Compound; Symmetry; System; Theory; Remark; Result
Co; Fm-3m; free-standing 1.84 nm thick (110) film, 15 atomic layers; GGA-PBEsol; -; "relaxed interlayer distance between layers 1 and 2 from the top 1.063 Å; relaxed interlayer distance between layers 2 and 3 from the top 1.270 Å; relaxed interlayer distance between layers 3 and 4 from the top 1.219 Å"
TaC; Fm-3m, #225; free-standing (100) slab, 0.45 nm thick,, 2 atomic layers; r²SCAN; -; relaxed interlayer distance between layers 1 and 2 from the top 2.148 Å
W2N; I41/amd, #141; free-standing (001) slab, 0.79 nm thick,, 12 atomic layers, both faces W-terminated and cut 0.14 Å above the next N layer; r²SCAN; -; "relaxed interlayer spacing d_1,2 (layers numbered from the top, negative as they have exchanged places) -0.284 Å; relaxed interlayer distance between layers 2 and 3 from the top 0.382 Å; relaxed interlayer distance between layers 3 and 4 from the top 1.592 Å"
NiSi; Pnma; free-standing 1.11 nm thick (001) film, 16 atomic layers, both faces Si-terminated and cut 0.59 Å above the next Ni layer, with 5.9 F atoms/nm² adsorbed in an ordered layer on the top face; r²SCAN; -; "relaxed interlayer distance between layers 1 and 2 from the top 0.634 Å; relaxed interlayer distance between layers 2 and 3 from the top 0.606 Å; relaxed interlayer distance between layers 3 and 4 from the top 0.440 Å"
Ti; P63/mmc, #194; free-standing (0001) slab, 0.46 nm thick,, 2 atomic layers; r²SCAN; magnetic here, unlike the bulk, perhaps spuriously; relaxed interlayer distance between layers 1 and 2 from the top 2.141 Å
TaP; I41md; free-standing 1.14 nm thick (001) film, 8 atomic layers, unlike faces with the top one Ta-terminated, with 9 N atoms/nm² adsorbed in an ordered layer on the top face; r²SCAN; -; "relaxed interlayer distance between layers 1 and 2 from the top 1.170 Å; relaxed interlayer distance between layers 2 and 3 from the top 1.835 Å; relaxed interlayer distance between layers 3 and 4 from the top 0.964 Å"
RhSi; Pnma, #62; free-standing (010) slab, 0.46 nm thick,, 3 atomic layers; r²SCAN; magnetic here, unlike the bulk, perhaps spuriously; "relaxed interlayer distance between layers 1 and 2 from the top 1.446 Å; relaxed interlayer distance between layers 2 and 3 from the top 1.446 Å"
RuAl; Pm-3m, #221; free-standing (111) slab, 1.12 nm thick,, 13 atomic layers, both faces Al-terminated, with 6.5 O atoms/nm² adsorbed in an ordered layer on the top face; r²SCAN; -; "relaxed interlayer distance between layers 1 and 2 from the top 0.700 Å; relaxed interlayer distance between layers 2 and 3 from the top 1.029 Å; relaxed interlayer distance between layers 3 and 4 from the top 0.756 Å"
Al3Hf; I4/mmm, #139; free-standing (112) slab, 0.47 nm thick,, D022 structure, 2 atomic layers; r²SCAN; -; relaxed interlayer distance between layers 1 and 2 from the top 2.295 Å